First-principles data

[revTPSS] WGe₂ (P6₂22): formation energy per atom = -0.03 eV/atom
[SevenNet-l3i5 (machine-learned potential)] Ge₂Bi₂STe₄ (Cm): formation energy per atom = -0.13 eV/atom
[PBE] V₃Zn₂C (P4₁32): formation energy per atom = -0.26 eV/atom
[PBEsol] Hf₂ZrTiO₈ (Pmm2): formation energy per atom = -3.44 eV/atom
[r2SCAN] VNbC (P3m1): formation energy per atom = -0.55 eV/atom
[PBE] Mg₅Cd₂O₇ (I4/mmm): formation energy per atom = -2.13 eV/atom
[PBE] LaYO₃ (P3m1): formation energy per atom = -3.42 eV/atom
[optB88-vdW] KScGa8 (C2/m) (remark: doubtful: it includes the strain energy of another functional's geometry): formation energy per atom = -0.21 eV/atom
[PET-MAD-S 1.6 (machine-learned potential)] Cd3SSeTe (P3m1): formation energy per atom = -0.69 eV/atom
[PBE] WVS₂Se₂ (P-6m2) (remark: doubtful: it includes the strain energy of another functional's geometry): formation energy per atom = -0.73 eV/atom
[r2SCAN] In₂Al₂P₃Sb (Amm2), Ima2-type ordering (remark: doubtful: it includes the strain energy of another functional's geometry): formation energy per atom = -0.42 eV/atom
[r2SCAN] TiSiO4 (I-4) (remark: doubtful: it includes the strain energy of another functional's geometry): formation energy per atom = -3.11 eV/atom
[PBEsol] CaF₂ (P4₂/mnm): formation energy per atom = -3.90 eV/atom [measured: CaF2 (Fm-3m): formation enthalpy -1215 kJ/mol (298.15 K)]
[PBE+D2] MoN (F-43m) (remark: doubtful: it includes the strain energy of another functional's geometry): formation energy per atom = -0.24 eV/atom [measured: MoN (phase not stated): formation enthalpy -70 kJ/mol, or -0.363 eV/atom]
[PBE] CaHfAsBr (Pmm2) (remark: doubtful: it includes the strain energy of another functional's geometry): formation energy per atom = -0.69 eV/atom
[PBEsol] Mg3ZnF8 (C2/m): formation energy per atom = -3.23 eV/atom